Simulation summary

Within ωB97M-V/C-PCM//B3LYP-D4, the aqueous reaction in which H2O2 combined with NH3 oxidizes the silicon–silicon bond of SiH2(OH)-SiH3 (a molecular model of silicon) (microsolvated by 3 additional waters, 1 M etchant with its components preassociated, oxidation via a stepwise route) (remark: this method missed its lab check; the change with temperature is unreliable) is found to have a log10 k (Eyring, per bond, k in s⁻¹, 80 °C, 1 M preassociated etchant) of 3.2.

the wet-etch step in which aqueous HF2⁻ with NH4⁺ cleaves the Ge-Ge bond of Ge(OH)3-GeH3 (cluster model of Ge) (with 3 extra water molecules treated explicitly, 1 mol L⁻¹ preassembled etchant, via an associative pathway) was studied in LC-ωPBE-D3(BJ)/SMD//B3LYP-D4 (remark: this method missed its lab check; the change with temperature is unreliable; ωB97M-V's barriers for Ge and SiGe are far above those from measured etch rates), where its log10 k (Eyring, per bond, k in s⁻¹, 80 °C, 1 M preassociated etchant) equals -12.8.

Within ωB97M-V/C-PCM//B3LYP-D4, the oxidative attack of HOCl on the Si–Si bond of Si(SiH3)(OH)2–SiH3 (a cluster representing silicon) in water (one-step oxidation pathway at c_etchant = 1 M, model with 3 additional explicit H₂O) (remark: this method missed its lab check; the change with temperature is unreliable; only the oxidant's O transfer was searched, and its Cl transfer may be much faster) is found to have a per-bond log10 TST rate (rate in s⁻¹) for 1 M etchant at T = 80 °C of -1.2.

Within r2SCAN-D4/SMD//B3LYP-D4, the cleavage of the W–O bond by aqueous OH⁻ in the WO2(OH)-OWO2OH cluster model of WO3 (hydrolysis reaction, 3 additional explicit waters, etchant concentration 1 mol/L) (remark: this method missed its lab check; the change with temperature is unreliable; the vibrations don't confirm a saddle; the metal has fewer neighbors than in many solids, so may react far more easily than its film; the metal may hold too few waters; ωB97M-V's barriers on metals are below measured ones; forms with a further bridge, which can be much lower, were left out) is found to have a per-bond log10 TST rate (rate in s⁻¹) for 1 M etchant at T = 80 °C of 7.7.

Within PBE0-D3(BJ)/SMD//B3LYP-D4, water-induced Sc–O bond scission in aqueous ScF2(H2O)-OSc(OH)2(H2O) (a molecular model of Sc2O3) (pure-water hydrolysis, 3 explicit water molecules added) (remark: this method missed its lab check; the change with temperature is unreliable; the metal has fewer neighbors than in many solids, so may react far more easily than its film; the metal may hold too few waters; ωB97M-V's barriers on metals are below measured ones; forms with a further bridge, which can be much lower, were left out) is found to have a log10 of the Eyring rate constant per bond (s⁻¹) in pure water at 80 °C of 6.7 and a log10 of the Eyring rate constant per bond (s⁻¹) in pure water at 160 °C of 7.6.

Within r2SCAN-D4/SMD//B3LYP-D4, HF attack on an Y(OH)F(H2O)-OY(OH)2(H2O) cluster representing Y2O3 with Y–O bond rupture in aqueous medium (plus 3 explicit H2O, etchant conc. 1 M, route beginning with attachment of the incoming group to the metal) (remark: this method missed its lab check; the change with temperature is unreliable; the metal has fewer neighbors than in many solids, so may react far more easily than its film; the metal may hold too few waters; ωB97M-V's barriers on metals are below measured ones; forms with a further bridge, which can be much lower, were left out) is found to have a per-bond log10 TST rate (rate in s⁻¹) for 1 M etchant at T = 80 °C of 8.5.

NH3-promoted hydrolytic Ge-H bond rupture in the Ge(GeH3)3-H germanium cluster in water (explicit solvation by 3 extra waters, 1 molar etchant, direct channel, not via an adduct) was studied in PBE0-D3(BJ)/SMD//B3LYP-D4 (remark: this method missed its lab check; the change with temperature is unreliable; ωB97M-V's barriers for Ge and SiGe are far above those from measured etch rates), where its per-bond log10 TST rate (rate in s⁻¹) for 1 M etchant at T = 80 °C equals -8.8.

Within DLPNO-CCSD(T)/CBS//B3LYP-D4 plus ωB97M-V/SMD solvation, the aqueous cleavage of the Si-O bond of Si(OSiH3)(OH)2-OSiH3 (a cluster model of SiO2) by water (2 further explicit waters, in pure water, associative path) (remark: this method missed its lab check; the change with temperature is unreliable) is found to have a log10 of the Eyring rate constant per bond (s⁻¹) in pure water at 80 °C of -4.1 and a log10 of the Eyring rate constant per bond (s⁻¹) in pure water at 160 °C of -3.0.

Within LC-ωPBE-D3(BJ)/SMD//B3LYP-D4, hydrolytic scission, facilitated by aqueous H3PO4, of the silicon–nitrogen bond in SiH(NH2)2-NHSiH3 (a cluster representing hydrogen-rich nitride or polysilazane) (with 3 extra explicit water molecules and 1 M etchant, via an associative route) (remark: this method missed its lab check; the change with temperature is unreliable; probably overstates the barrier, as another protonated group would leave first; another of the molecules may react from a side branch more easily; ωB97M-V's Si-N barriers are far below those from measured etch rates) is found to have a per-bond log10 TST rate (rate in s⁻¹) for 1 M etchant at T = 80 °C of 5.0 and a per-bond log10 TST rate (rate in s⁻¹) for 1 M etchant at T = 160 °C of 6.2.

Within PBE0-D3(BJ)/SMD//B3LYP-D4, the Sc(OH)F(H2O)-NHSc(OH)2(H2O) + H2O2(aq) Sc-N bond-cleavage step without O-O scission, on a cluster model of ScN (plus 3 explicit H2O, etchant conc. 1 M, route beginning with attachment of the incoming group to the metal) (remark: this method missed its lab check; the change with temperature is unreliable; the metal has fewer neighbors than in many solids, so may react far more easily than its film; the metal may hold too few waters; ωB97M-V's barriers on metals are below measured ones; forms with a further bridge, which can be much lower, were left out) is found to have a per-bond log10 TST rate (rate in s⁻¹) for 1 M etchant at T = 80 °C of 6.0.

the reaction in which aqueous H2O2 oxidizes the silicon–silicon bond of the SiF3-Si(SiH3)(GeH3)2 cluster model for SiGe (stepwise oxidative pathway, 1 M etchant, 3 added explicit waters) was studied in r2SCAN-D4/SMD//B3LYP-D4 (remark: this method missed its lab check; the change with temperature is unreliable), where its per-bond log10 TST rate (rate in s⁻¹) for 1 M etchant at T = 80 °C equals 7.0.

Si–N bond scission in aqueous Si(CH3)(NH2)2-NHSiH3, a molecular model of SiCN, by H2O with the aid of NH3 (with 3 extra explicit water molecules and 1 M etchant, via an associative route) was studied in PBE0-D3(BJ)/SMD//B3LYP-D4 (remark: this method missed its lab check; the change with temperature is unreliable; ωB97M-V's Si-N barriers are far below those from measured etch rates), where its per-bond log10 TST rate (rate in s⁻¹) for 1 M etchant at T = 80 °C equals 0.4.

the aqueous oxidation of the Si-Si bond of SiF3-Si(SiH3)(GeH3)2 (a cluster model of SiGe) by peracetic acid (3 further explicit waters, etchant at 1 mol/L, multistep oxidation) was studied in r2SCAN-D4/SMD//B3LYP-D4 (remark: this method missed its lab check; the change with temperature is unreliable), where its per-bond log10 TST rate (rate in s⁻¹) for 1 M etchant at T = 80 °C equals 6.6.

the aqueous oxidation of the Si-P bond of Si(OH)3-PH2 (a cluster model of phosphorus-doped silicon) by HO2⁻ (3 further explicit waters, etchant at 1 mol/L, multistep oxidation) was studied in DLPNO-CCSD(T)/CBS//B3LYP-D4 plus ωB97M-V/SMD solvation (remark: this method missed its lab check; the change with temperature is unreliable), where its per-bond log10 TST rate (rate in s⁻¹) for 1 M etchant at T = 80 °C equals 6.7.

the cleavage of the Y–O bond by aqueous HF2⁻ in the Y(OH)2(H2O)-OY(OH)2(H2O) cluster model of Y2O3 (plus 3 explicit H2O, etchant conc. 1 M, route beginning with attachment of the incoming group to the metal) was studied in LC-ωPBE-D3(BJ)/SMD//B3LYP-D4 (remark: this method missed its lab check; the change with temperature is unreliable; the metal has fewer neighbors than in many solids, so may react far more easily than its film; the metal may hold too few waters; ωB97M-V's barriers on metals are below measured ones; forms with a further bridge, which can be much lower, were left out), where its per-bond log10 TST rate (rate in s⁻¹) for 1 M etchant at T = 80 °C equals 7.5.

Within LC-ωPBE-D3(BJ)/SMD//B3LYP-D4, the aqueous cleavage of the Si-O bond of Si(CH=CH2)(CH3)2-OSiH3 (a cluster model of a silylated oxide or low-k film) by HF (3 further explicit waters, etchant at 1 mol/L, associative path) (remark: this method missed its lab check; the change with temperature is unreliable) is found to have a per-bond log10 TST rate (rate in s⁻¹) for 1 M etchant at T = 80 °C of -3.7.

the aqueous cleavage of the Si-O bond of Si(OH)-O at a corner of the cube Si8O12, whose other corners bear H (a cluster model of SiO2) by HF2⁻ (with 3 extra explicit water molecules and 1 M etchant, via an associative route) was studied in r2SCAN-D4/SMD//B3LYP-D4 (remark: this method missed its lab check; the change with temperature is unreliable), where its per-bond log10 TST rate (rate in s⁻¹) for 1 M etchant at T = 80 °C equals 4.1.

HF attack on an Al(OH)2(H2O)-AsH2 cluster representing AlAs with Al–As bond rupture in aqueous medium (plus 3 explicit H2O, etchant conc. 1 M, route beginning with attachment of the incoming group to the metal) was studied in ωB97M-V/C-PCM//B3LYP-D4 (remark: this method missed its lab check; the change with temperature is unreliable; the metal has fewer neighbors than in many solids, so may react far more easily than its film; the metal may hold too few waters; ωB97M-V's barriers on metals are below measured ones), where its per-bond log10 TST rate (rate in s⁻¹) for 1 M etchant at T = 80 °C equals 4.2.

W–N bond cleavage in WO2(OH)-NHWO2OH (a cluster model of an oxidized tungsten nitride surface) by HF2⁻ in aqueous solution (plus 3 explicit H2O, etchant conc. 1 M, route beginning with attachment of the incoming group to the metal) was studied in PBE0-D3(BJ)/SMD//B3LYP-D4 (remark: this method missed its lab check; the change with temperature is unreliable; the metal has fewer neighbors than in many solids, so may react far more easily than its film; the metal may hold too few waters; ωB97M-V's barriers on metals are below measured ones; forms with a further bridge, which can be much lower, were left out), where its per-bond log10 TST rate (rate in s⁻¹) for 1 M etchant at T = 80 °C equals 9.5.

Within LC-ωPBE-D3(BJ)/SMD//B3LYP-D4, the aqueous cleavage of the Si-O bond of Si(OH)2-O in the ring Si(OH)2O(SiH2O)3 (a cluster model of SiO2) by HF2⁻ with NH4⁺ (with 3 extra water molecules treated explicitly, 1 mol L⁻¹ preassembled etchant, via an associative pathway) (remark: this method missed its lab check; the change with temperature is unreliable) is found to have a log10 k (Eyring, per bond, k in s⁻¹, 80 °C, 1 M preassociated etchant) of 3.9.

Within r2SCAN-D4/SMD//B3LYP-D4, the aqueous-phase hydrolysis of the Si-Ge linkage by H3O⁺ in the SiH3-GeH3 cluster representing SiGe (explicit solvation by 3 extra waters, 1 molar etchant, direct channel, not via an adduct) (remark: this method missed its lab check; the change with temperature is unreliable; probably too high, as the hydronium must stay beside the bond; ωB97M-V's barriers for Ge and SiGe are far above those from measured etch rates) is found to have a per-bond log10 TST rate (rate in s⁻¹) for 1 M etchant at T = 80 °C of -10.6 and a per-bond log10 TST rate (rate in s⁻¹) for 1 M etchant at T = 160 °C of -8.0.

Within PBE0-D3(BJ)/SMD//B3LYP-D4, the aqueous cleavage of the Si-N bond of Si(NHSiH3)F2-NHSiH3 (a cluster model of silicon nitride) by two HF (3 further explicit waters, etchant at 1 mol/L, its parts already together, associative path) (remark: this method missed its lab check; the change with temperature is unreliable; ωB97M-V's Si-N barriers are far below those from measured etch rates) is found to have a log10 k (Eyring, per bond, k in s⁻¹, 80 °C, 1 M preassociated etchant) of 4.6.

aqueous-phase scission of the silicon–germanium bond in Si(OH)3-Ge(GeH3)3 (a molecular model for SiGe) by the F⁻ ion (with 3 extra explicit water molecules and 1 M etchant, via an associative route) was studied in ωB97M-V/C-PCM//B3LYP-D4 (remark: this method missed its lab check; the change with temperature is unreliable; ωB97M-V's barriers for Ge and SiGe are far above those from measured etch rates), where its per-bond log10 TST rate (rate in s⁻¹) for 1 M etchant at T = 80 °C equals 5.1.

Within DLPNO-CCSD(T)/CBS//B3LYP-D4 plus ωB97M-V/SMD solvation, the oxidative attack of H2O2 on the Si–Si bond of SiH2(SiH3)–SiH3 (a cluster representing silicon) in water (stepwise oxidative pathway, 1 M etchant, 2 added explicit waters) (remark: this method missed its lab check; the change with temperature is unreliable) is found to have a per-bond log10 TST rate (rate in s⁻¹) for 1 M etchant at T = 80 °C of -7.5.